Computed values

formula & space group & case & theory & remark & result \\
\hline
Sc$_2$AlSi$_2$ (scandium aluminum silicide) & C2/m & substitutional antimony on the silicon site, site fraction 1/12 & r2SCAN+rVV10+SOC & doubtful: it includes the strain energy of another functional's geometry & substitutional energy 0.7 eV \\
C11b MoGe$_2$ & - & substitutional tin on the germanium site, site fraction 1/18 & r²SCAN & - & substitutional energy 0.8 eV \\
ordered Ca$_3$Ga$_{0.5}$Al$_{0.5}$(100) surface & I4/mmm & 7.9 Å thick film & vdW-DF3-opt1 & doubtful: it includes the strain energy of another functional's geometry & γ$_{surf}$ 0.7 J/m² \\
HfMoNi$_6$ intermetallic & P$\bar{6}$m2 & - & HSE & - & electronic density of states near the Fermi level (within about 0.4 eV) 0.365 states/eV per atom \\
Ca$_2$AlSi (calcium aluminum silicide) & - & (010) thin film, ~11 Å thick, indexed on the ordered crystal's axes & HISS & - & work function Φ 3.4 eV \\
Sc$_3$InGaN$_5$ (scandium indium gallium nitride) & Imm2 & (010) slab, 6.8 Å thick film & r²SCAN & - & IP 4.1 eV \\
FrRbMnF6 & F-43m & (110) surface, 12.5 Å film & r2SCAN+rVV10 & doubtful: it includes the strain energy of another functional's geometry & γ$_{surf}$ 0.2 J/m² \\
Mg2CdSe2Te & Cmc21 & (100) surface, 19.6 Å film & HSE & - & IP 6.4 eV \\